At the PBEsol, quasi-harmonic to first order level, NdScNiAs2 (P6_3mc, no. 186) shows an average αL (PBEsol, 300–1000 K) of 10.9 10⁻⁶/K, an average linear thermal expansion coefficient at room temperature (PBEsol) of 10.4 10⁻⁶/K, a PBEsol Grüneisen parameter γ at room temperature of 1.62 and a thermal pressure coefficient αK_T at room temperature (PBEsol) of 3.27 MPa/K. According to r²SCAN, AlTaO4 (aluminum tantalate) (C2/m, no. 12) has a fully quasi-harmonic mean linear thermal expansivity at room temperature computed with r2SCAN of 3.4 10⁻⁶/K and a fraction of the positive thermal expansion cancelled by negative-Grüneisen phonons at room temperature (r2SCAN) of 12 %. According to r²SCAN, GaSb(PO4)2 (C2, no. 5) has a ΔHf of -2.14 eV per atom. According to r²SCAN, CaAc2O3Te (C2/m, no. 12) has a ΔHf of -3.18 eV per atom. At the r²SCAN level, AgAlWO5 (Cc) shows a ρ of 6.43 g/cc, a formation energy with respect to competing phases of 61 meV atom⁻¹ and a crystal binding energy relative to isolated atoms of 5.77 eV per atom. At the PBEsol level, HfNi4P2 (P4_2/mnm, no. 136) (wavelength: 633, thickness: 10) shows a b* of 1, a C* (CIE L*C*h) of 2, a solar absorptivity of a planar surface of 44 %, a visible light transmission (VLT) at 10 nm film thickness of 35 %, a photon-energy span of the hyperbolic band of 0.00 eV and a polarization contrast in reflectance at 633 nm of 3 points. At the r2SCAN+U, harmonic level, Li2Ni3O5 (C2/m, no. 12) shows a lowest optical phonon frequency at Γ from r2SCAN+U (negative if imaginary) of 228 cm^-1, an ω_max(Γ) (r2SCAN+U, no LO-TO splitting) of 544 cm^-1, a minimum phonon frequency over cell-doubling q-points calculated with r2SCAN+U (negative values indicate imaginary modes) of -213 cm^-1, a frequency of the most unstable phonon mode from r²SCAN+U (negative, or 0 if all modes are stable) of -213 cm^-1 and a maximum phonon frequency ω_max calculated with r²SCAN+U of 571 cm^-1. At the LDA level, IrPt2B3 (C2/m, no. 12) shows a 1/α at 30.4 nm (TDDFT) of 13.5 nm, a 1/α at 58.4 nm (TDDFT) of 5.4 nm, a TDDFT reflectance at 30.4 nm of 2.15 % and a TDDFT reflectance at 58.4 nm of 27.8 %. According to PBEsol, CaNi2Si2 (I4/mmm, no. 139) has an intrinsic (phonon-limited) resistivity along the easy transport direction at room temperature of 11.62 μΩ-cm, a resistivity anisotropy ρ_max/ρ_min of 1.11 and a square-wire resistivity ρ (w = 8 nm, T = 300 K) of 21.4 μΩ-cm. According to r²SCAN, ZrSnO4 (Pnc2) has an ε∞ (r2SCAN) of 4.42. According to r²SCAN, NaMgVO4 (Cmcm, no. 63) has a mean atomic volume of 11.9 Å³ per atom. At the the Bethe-Salpeter equation (on r2SCAN's bands) level, Ba3SrNb2O9 (P63/m) (gap: G0W0) shows an Eb^BSE (lowest singlet exciton) of 1.357 eV, an energy offset ΔE of the lowest optically bright exciton from the lowest singlet state of 531 meV, an energy spacing from the lowest singlet exciton (S1) to the first nondark one of 251 meV, a total oscillator strength per unit volume of the lowest-energy bright exciton of 0.30 per nm³, an oscillator strength of the first bright exciton along its strongest polarization direction of 0.9 per nm³ and a singlet–triplet exchange splitting of the lowest exciton of 113.6 meV.